{"formula": "an O vacancy with added 2 F near the interface of amorphous Al2O3 on amorphous InGaZn4O7", "case": "1.9 Å into the amorphous Al2O3 from interface 1", "xc": "HSE", "remark": "one site in one model; this method missed its lab check", "isotropic O-17 hyperfine coupling constant of the atom with the largest spin density, charge state +1 [MHz]": -49.0}